Simulation summary

MACE-MPA-0 (machine-learned potential) predicts that CuAgCr2Ti2S8 in Imm2 has a formation energy of -0.9 eV/atom. PET-OMAD-S (machine-learned potential) predicts that ordered TiGa₀.₅Al₀.₅ in Pmmm, no. 47 has a formation energy of -0.5 eV/atom. GGA-PBEsol predicts that MgZn3S2Se2 in Fmm2 has a formation energy of -0.9 eV/atom. MACE-MPA-0 (machine-learned potential) gives C₇NbSi₆ in R3m, no. 160 a formation energy of -0.2 eV/atom.